Simulation summary

When the tetragonal GaRh5Sc2B2 (110) surface in P4/mbm (2 Ga termination above ScRh2) is calculated with DFT (r2SCAN), the work function is 4.00 eV.
When the rhombohedral AuPd3Mg4 (01-18) surface in R-3m (AuPd3Mg4 termination above AuPd3Mg4) is calculated with DFT (r2SCAN), the work function is 4.12 eV.
When the cubic AlTiAu2 (100) surface in Fm-3m (TiAl termination above 2 Au) is calculated with DFT (r2SCAN), the work function is 3.94 eV.
When the (111) surface of Ru2TiSi in Fm-3m (ending in half a plane of Ti over Ru) is calculated with DFT (r2SCAN), the work function is 3.29 eV.